The band of the bend of OH bonded to Mo (mixed with the torsion of OH bonded to Mo; one mode per cell) at the reacting site after the step O-MoO2Cl* + H2O → O-MoO2(OH)* + HCl (earlier: MoO2Cl2 binds at O-H and loses Cl as HCl) on amorphous InGaZnO4 surface model (OH coverage = 6.9 nm⁻²) (1.2 nm² surface cell) was studied in PBEsol (remark: not checked against measurements; one small patch, and a learned potential made the glass; the product may have lower forms; rough, from few k-points), where its infrared intensity (per cell, summed over both in-plane directions) equals 81 km/mol.
Within r2SCAN+rVV10//rev-vdW-DF2, the reaction Sc(Me-amd)Cp2(g) + Al(N(CH3)2)3(g) → ScAl(s) + 15/2 C2H2(g) + 5 HCN(g) + 17/2 H2(g) (Me-amd: N,N'-dimethylacetamidinate) (remark: this method missed its lab check, putting depositions too far uphill) is found to have an electronic reaction energy of 33.77 eV, a reaction free energy with each gas at 1 bar (200 °C) of 17.60 eV, a reaction free energy with each gas at 1 bar (300 °C) of 14.82 eV and a reaction free energy with each gas at 1 bar (400 °C) of 12.01 eV.
Within r2SCAN+rVV10, ZrO2, tetragonal, S.G. P42/nmc, cation sites 6.25% Ge and 6.25% Ti (fully relaxed, single Zr28Ge2Ti2O64 SQS) is found to have a mean Bader charge of Ge of 2.50 e, a mean Bader charge of Zr of 2.70 e, a mean Bader charge of Ti of 2.36 e and a mean Bader charge of O of -1.33 e.
Within B3LYP-D4/C-PCM, the first transition state of silicon wet etching by OH⁻, modelled as aqueous cleavage of the Si-Si bond of the cluster SiH(SiH3)2-SiH3 (no further explicit waters, etchant at 1 mol/L, associative path; at this point: Si-O forms) is found to have a Si-Si distance (bond to the leaving group) of 2.337 Å, a magnitude of the imaginary frequency of 85 cm-1, a Si-O distance (forming bond) of 2.987 Å and an angle between the forming bond and the bond to the leaving group of 70 degrees.